Simulation summary

B4 Cr1 W3 in Imm2, #44, (100) slab, 4.6 Å thin film by DFT-HSE06 => calculated band-gap energy 0.00 eV
Ag1 F2 H4 Sb1 in I4/mmm, #139 by DFT-r2SCAN => V/N 14.7 Å^3/atom
Cs2BiF6 in Fm-3m by DFT-r2SCAN => V/N 22.4 Å^3/atom
Ge1 Nb1 Ti1 in P-62m, #189 by DFT-HSE06 => density of states within about 0.4 eV of the Fermi energy 0.535 states/eV per atom
Cs2PbF6 in P-3m1, (10-10) surface, 11.1 Å film by DFT-r2SCAN => ionisation energy 7.82 eV
As5 Mg3 Sb1 in Cc, #9 by DFT-HSE06 (remark: doubtful: it includes the strain energy of another functional's geometry) => energy of mixing ΔE$_{mix}$ (reference states: MgSb$_{2}$ and MgAs$_{2}$, both in space group Cmce) 15.89 meV atom⁻¹
Ca2AgCu2 in C2/c, (010) surface, 8.4 Å film by HSEsol (remark: doubtful: it includes the strain energy of another functional's geometry) => surface formation energy 0.84 J m-2
As4 La2 Rh3 V1 in C222, #21, Sb-on-As substitution (site 2 of 3), 1 out of 12 by DFT-PBEsol (remark: doubtful: it relaxed to a cell whose proportions differ from the given one's by over 8%) => density of states within about 0.4 eV of the Fermi energy 0.559 states/eV per atom, DOS spin polarization near E$_{F}$ 14.66 %, net magnetic moment of the simulation cell (spin only) 4.953 μB, maximum local spin moment 1.553 μB
Al3 B2 Fe4 in P4/mmm, #123, Pt-on-Fe substitution (14-fold site), 1 out of 16 by BLYP => density of states within about 0.4 eV of the Fermi energy 0.404 states/eV per atom
Sc6Mn3AlGa2C3 in C2/m by DFT-PBEsol => density of states within about 0.4 eV of the Fermi energy 0.453 states/eV per atom, energy of mixing ΔE$_{mix}$ (reference states: Sc$_{2}$MnGaC and Sc$_{2}$MnAlC, both in space group P4/mmm) -0.813 meV atom⁻¹
Nb2 Ta1 W8 in C2/m, #12, (001) slab, 13.7 Å thin film by vdW-DF-cx => vacuum work function 3.37 eV
O7 Si2 Sn1 Zn1 in C2/c, #15, Al-on-Zn substitution, 1 out of 4 by DFT-PBEsol => calculated largest E$_{g}$ near the Fermi energy 1.988 eV, calculated gap between the highest occupied and lowest unoccupied levels 0.000 eV